DFT results

trigonal RbMgRhCl₆ (P312, #149) / r²SCAN+rVV10 / ΔE_f -1.67 eV/atom